rev-vdW-DF2//r2SCAN+rVV10 gives ZnEt2 adsorbed on hydroxylated monoclinic ZrO2(001), with 7.5 bridging OH per nm² (undissociated, 0.93 molecules/nm²) (remark: not checked against measurements) an adsorption energy (negative if bound) of -0.80 eV. RPBE-D3//r2SCAN+rVV10 predicts that iPrOH adsorbed on hydroxylated β-Ga2O3(010), with 5.8 terminal OH and 5.8 bridging OH per nm² (undissociated, 0.73 molecules/nm²) (remark: not checked against measurements) has an adsorption energy (negative if bound) of -0.89 eV. rev-vdW-DF2 gives HiPr-amd adsorbed on Al-terminated Ni2Al3(10-11) (HiPr-amd: N,N'-diisopropylacetamidine) (remark: this method missed its lab check) an adsorption energy E_ads (negative = bound) of -2.29 eV and a formation energy referenced to gas-phase CH₄, NH₃ and H₂ of 4.40 eV. optB88-vdW//rev-vdW-DF2 gives Si₂H₆* on hfac-precovered Ir(211) (1.6 hfac/nm²) (1.82 nm² cell, hfac: hexafluoroacetylacetonate) (remark: the same calculation in rev-vdW-DF2 missed its lab check on clean surfaces; it may split as it lands) an adsorption energy E_ads (negative = bound) of -0.60 eV. rev-vdW-DF2 predicts that Al(CH₃)Cl₂ adsorbed on Al/Cu-terminated θ-CuAl₂(101) (remark: this method missed its lab check) has an adsorption energy E_ads (negative = bound) of -1.41 eV and a ΔE_form (ref. Al(s), CH₄(g), HCl(g), H₂(g)) of -2.94 eV. HSE06-D3//r2SCAN+rVV10 gives MeOH adsorbed on Si(111), with one F on each top Si atom (undissociated, 0.87 molecules/nm²) (remark: not checked against measurements; an idealized termination) an adsorption energy (negative if bound) of -0.27 eV. rev-vdW-DF2 gives RuCl2(CO)3 adsorbed on Ru(0001) precovered with 7.9 NH per nm² (1.02 nm² cell) (remark: this method missed its lab check on clean surfaces; the layer rearranges into a higher form than its reference, and a lower one may exist) an adsorption energy E_ads (negative = bound) of -3.43 eV. rev-vdW-DF2//r2SCAN+rVV10 gives W(NtBu)2(NMe2)2 adsorbed on bare rutile SnO2(110) (undissociated, 0.58 molecules/nm²) (remark: not checked against measurements; partly dissociated, with a bond stretched by over 18%; the gap nearly closes, so it's sensitive to the cell and method; depends on the slab's thickness) an adsorption energy (negative if bound) of -2.51 eV. optB88-vdW//rev-vdW-DF2 gives Si₂Cl₆* on Si-terminated NbSi₂(101̄2) precovered with 3.9 Si*/nm² (supercell area of 1.53 nm²) (remark: the same calculation in rev-vdW-DF2 missed its lab check on clean surfaces; the search may have missed a lower arrangement of the layer) an adsorption energy E_ads (negative = bound) of -0.75 eV and a shift in adsorption energy vs. the clean surface (positive if weaker) of -0.08 eV. r2SCAN+rVV10//rev-vdW-DF2 gives SiHI₃ on nickel-terminated δ-Ni₂Si(100) (axes b < a < c) with a pre-existing PF₃ coverage of 2.9 per nm² (supercell area of 1.05 nm²) (remark: the same calculation in rev-vdW-DF2 missed its lab check on clean surfaces; the layer rearranges into a higher form than its reference, and a lower one may exist; an adsorbate has partly split; an adsorbed state may be short-lived) an adsorption energy E_ads (negative = bound) of -2.56 eV. rev-vdW-DF2 gives SiHCl3 adsorbed on Ni/Si-terminated NiSi(111) precovered with 1.9 (EtCp) per nm² (1.54 nm² cell) (remark: this method missed its lab check on clean surfaces) an adsorption energy E_ads (negative = bound) of -0.52 eV. rev-vdW-DF2 gives CH₃NCH₂ on Al₃Ti(110) with Al termination and an C precoverage of 8.6 per nm² (supercell area of 1.4 nm²) (remark: this method missed its lab check on clean surfaces; the surface itself rearranges; the layer rearranges into a lower form than its reference; the layer has a lower arrangement that the search missed; may include a further rebuilding of the surface) an adsorption energy E_ads (negative = bound) of -2.69 eV. RPBE-D3//r2SCAN+rVV10 gives HBr on AlN(101̄0) with each top-layer Al capped by one F and each top-layer N by one H (undissociated, 1.08 molecules/nm²) (remark: not checked against measurements) an adsorption energy (negative if bound) of -0.40 eV. rev-vdW-DF2 predicts that SiHCl₃ on the Si-terminated CoSi₂(111) surface bearing 0.7 1,4-diisopropyl-1,4-diazabutadiene ligands per nm² (1.49 nm² cell, iPr-dad: 1,4-diisopropyl-1,4-diazabutadiene) (remark: this method missed its lab check on clean surfaces) has an adsorption energy E_ads (negative = bound) of -0.51 eV. optB88-vdW//rev-vdW-DF2 gives CH4 adsorbed on Al/Cu-terminated η2-CuAl(001) (axes b < c < a) (remark: the same calculation in rev-vdW-DF2 missed its lab check) an adsorption energy E_ads (negative = bound) of -0.17 eV. RPBE-D3//r2SCAN+rVV10 gives EtOH adsorbed on bare amorphous Al2O3 (undissociated, 0.90 molecules/nm²) (remark: not checked against measurements; one small patch, and a learned potential made the glass; at best metastable, as a reacted form is lower in r2SCAN+rVV10) an adsorption energy (negative if bound) of -1.35 eV. ωB97M-V//r2SCAN+rVV10 gives BF₃ on α-cristobalite SiO₂(101) with 4.9 F/nm² (undissociated, 0.61 molecules/nm²) (remark: not checked against measurements) an adsorption energy (negative if bound) of -0.26 eV. RPBE//rev-vdW-DF2 gives HCN on Al/Sc-terminated Al₃Sc(111) with 12.1 preadsorbed N atoms/nm² (supercell area of 1.16 nm²) (remark: the same calculation in rev-vdW-DF2 missed its lab check on clean surfaces; the surface itself rearranges; the layer has a lower arrangement that the search missed; may include a further rebuilding of the surface) an adsorption energy E_ads (negative = bound) of -2.54 eV and a shift in adsorption energy vs. the clean surface (positive if weaker) of -1.64 eV. r2SCAN+rVV10//rev-vdW-DF2 predicts that atomic I coadsorbed with a pre-existing F adlayer (14.8 atoms nm⁻²) on Si-terminated Mo₃Si(110) (supercell area of 1.35 nm²) (remark: the same calculation in rev-vdW-DF2 missed its lab check on clean surfaces; the surface itself rearranges; the layer has a lower arrangement that the search missed; may include a further rebuilding of the surface) has an adsorption energy E_ads (negative = bound) of -2.26 eV. r2SCAN+rVV10//rev-vdW-DF2 predicts that C₂H₅-precovered Mo(110) (3.6 C₂H₅ per nm²) with adsorbed MoI₄ (supercell area of 1.12 nm²) (remark: the same calculation in rev-vdW-DF2 missed its lab check on clean surfaces; an adsorbed state may be short-lived; it may split as it lands) has an adsorption energy E_ads (negative = bound) of -5.46 eV. r2SCAN+rVV10 predicts that SiF₄ on freestanding 1L-WS₂ (undissociated, 0.72 molecules/nm²) (remark: not checked against measurements) has an adsorption energy (negative if bound) of -0.25 eV. RPBE-D3//r2SCAN+rVV10 gives SiH3(NMe2) adsorbed on bare tetragonal SrTiO3(001), SrO-ended (undissociated, 0.83 molecules/nm²) (remark: not checked against measurements; the real surface's reconstruction is left out) an adsorption energy (negative if bound) of -1.95 eV. RPBE-D3//r2SCAN+rVV10 predicts that N₂H₄ on pristine cubic (bixbyite) In₂O₃(111) (undissociated, 0.56 molecules/nm²) has an adsorption energy (negative if bound) of -1.23 eV. optB88-vdW//rev-vdW-DF2 gives NiCp(NO) adsorbed on Al/Ni-terminated NiAl(110) precovered with 12.8 Al per nm² (0.94 nm² cell) (remark: the same calculation in rev-vdW-DF2 missed its lab check on clean surfaces; the surface itself rearranges) an adsorption energy E_ads (negative = bound) of -3.58 eV. HSE06-D3//r2SCAN+rVV10 predicts that octafluorocyclobutane adsorbed on GaN(0001), with OH on three in four of the top Ga atoms and H2O on the rest (undissociated, 0.95 molecules/nm²) (remark: not checked against measurements; the slab has an unscreened polarization field; the surface is metastable, as it has a lower form) has an adsorption energy (negative if bound) of -0.26 eV. r2SCAN+rVV10//rev-vdW-DF2 gives Si₃H₈ on Co/Si-terminated CoSi(100) with 1.3 iPr-amd nm⁻² preadsorbed (1.56 nm² cell, iPr-amd: N,N'-diisopropylacetamidinate) (remark: the same calculation in rev-vdW-DF2 missed its lab check on clean surfaces; an adsorbate has partly split; an adsorbed state may be short-lived; it may split as it lands; the slab's lower magnetic state isn't used) an adsorption energy E_ads (negative = bound) of -3.73 eV. optB88-vdW//rev-vdW-DF2 predicts that RhCp(CO)2 adsorbed on Rh(111) precovered with 7.6 CO per nm² (1.57 nm² cell) (remark: the same calculation in rev-vdW-DF2 missed its lab check on clean surfaces) has an adsorption energy E_ads (negative = bound) of -2.91 eV. r2SCAN+rVV10//rev-vdW-DF2 predicts that MoOBr₃ on Si-terminated Mo₅Si₃(110) (remark: the same calculation in rev-vdW-DF2 missed its lab check) has an adsorption energy E_ads (negative = bound) of -3.82 eV and a ΔE_form (ref. Mo(s), HBr(g), H₂O(g), H₂(g)) of -4.58 eV. HSE06-D3//r2SCAN+rVV10 gives bare m-HfO₂(001) with adsorbed SiF₄ (undissociated, 0.95 molecules/nm²) (remark: not checked against measurements; the surface is metastable, as it has a lower form; at best metastable, as a reacted form is lower in r2SCAN+rVV10; a bond of the surface opens) an adsorption energy (negative if bound) of -2.51 eV. ωB97M-V//r2SCAN+rVV10 gives CoCp(CO)2 adsorbed on bare β-Si3N4(0001) (undissociated, 0.67 molecules/nm²) (remark: not checked against measurements; the surface is metastable, as it has a lower form) an adsorption energy (negative if bound) of -6.46 eV. rev-vdW-DF2//r2SCAN+rVV10 gives WF₆ adsorbed on hydroxylated MgO(111) having 13.1 bridging OH/nm² (undissociated, 1.09 molecules/nm²) (remark: not checked against measurements; at best metastable, as a reacted form is lower in r2SCAN+rVV10; a bond of the surface opens) an adsorption energy (negative if bound) of -1.62 eV. optB88-vdW//rev-vdW-DF2 predicts that the SiH₃Cl adsorbate on a tetragonal WSi₂(112) slab with Si termination and a pre-existing Br adlayer of 6.4 atoms nm⁻² (supercell area of 1.24 nm²) (remark: the same calculation in rev-vdW-DF2 missed its lab check on clean surfaces; the surface itself rearranges; the layer has a lower arrangement that the search missed) has an adsorption energy E_ads (negative = bound) of -0.45 eV and a shift in adsorption energy vs. the clean surface (positive if weaker) of -0.06 eV.